monoclinic Pt6Te7I [Pm], intermediate pair
functional: DFT-PBEsol
electronic DOS in a window of about ±0.4 eV centered on the Fermi energy: 0.389 states/eV per atom
pair association energy (negative favors association): 0.015 eV

hexagonal Ti4InGeC2 [P-6m2], neutral In vacancy (VIn), supercell of 32 atoms
functional: SCAN+rVV10
electronic DOS in a window of about ±0.4 eV centered on the Fermi energy: 0.481 states/eV per atom

C49 TiSi2
functional: DFT-r2SCAN
electronic DOS in a window of about ±0.4 eV centered on the Fermi energy: 0.262 states/eV per atom

hexagonal Pt2Si3 [P63/mmc]
functional: mBEEF
electronic DOS in a window of about ±0.4 eV centered on the Fermi energy: 0.268 states/eV per atom

tetragonal La2Rh4InSn3 [P-4m2], neutral Rh vacancy (VRh) (site 3 of 3), supercell of 30 atoms
functional: SG4
electronic DOS in a window of about ±0.4 eV centered on the Fermi energy: 0.727 states/eV per atom

orthorhombic NbMo3S4Se4 [Pmm2], neutral Mo vacancy (VMo) (site 1 of 3), supercell of 24 atoms
functional: HSE12s
electronic DOS in a window of about ±0.4 eV centered on the Fermi energy: 0.501 states/eV per atom

Sr2FeReO6 [I4/m]
functional: DFT-r2SCAN
remark: doubtful
electronic DOS in a window of about ±0.4 eV centered on the Fermi energy: 0.224 states/eV per atom
electron spin polarization in an energy window around EF: -99.62 %
maximum local spin moment: 3.850 μB

orthorhombic Sc7Te [Cmcm]
functional: r2SCAN+SOC
electronic DOS in a window of about ±0.4 eV centered on the Fermi energy: 1.201 states/eV per atom

trigonal In2GaTe3 [P-3m1]
functional: DFT-PBEsol
electronic DOS in a window of about ±0.4 eV centered on the Fermi energy: 0.430 states/eV per atom

tetragonal TaMoN [P4/nmm]
functional: r2SCAN-L
electronic DOS in a window of about ±0.4 eV centered on the Fermi energy: 0.276 states/eV per atom

tetragonal LaIr2GeSi [I4mm], neutral Ir antisite on the Si site (IrSi), supercell of 25 atoms
functional: DFT-PBEsol
electronic DOS in a window of about ±0.4 eV centered on the Fermi energy: 0.431 states/eV per atom

tetragonal HfZrAu2Ge4 [P4mm], neutral Zr vacancy (VZr), supercell of 32 atoms
functional: r2SCAN+SOC
electronic DOS in a window of about ±0.4 eV centered on the Fermi energy: 0.419 states/eV per atom

hexagonal LaAg3Zn2 [P6/mmm], neutral La interstitial (La_i), supercell of 36 atoms
functional: DFT (LDA)
remark: doubtful: a label or description may not fit the structure that was computed
electronic DOS in a window of about ±0.4 eV centered on the Fermi energy: 0.481 states/eV per atom

cubic PdSn2 [Fm-3m], neutral Pd antisite on the Sn site (PdSn), supercell of 24 atoms
functional: DFT-r2SCAN
remark: doubtful
electronic DOS in a window of about ±0.4 eV centered on the Fermi energy: 0.419 states/eV per atom

orthorhombic FeNiMn12Pd2 [Amm2]
functional: DFT-PBEsol
remark: doubtful: the cells may be in different spin or electronic states, so their differences needn't come from the stated change
electronic DOS in a window of about ±0.4 eV centered on the Fermi energy: 1.343 states/eV per atom
electron spin polarization in an energy window around EF: 1.57 %
maximum local spin moment: 1.853 μB
formation energy referenced to the Pmm2 phases of FeMn6Pd and NiMn6Pd: 2.461 meV atom⁻¹

monoclinic ScSbSeTe2 [C2/m], neutral Te vacancy (VTe) (next to 3 Sb), supercell of 30 atoms
functional: rev-vdW-DF2
electronic DOS in a window of about ±0.4 eV centered on the Fermi energy: 0.228 states/eV per atom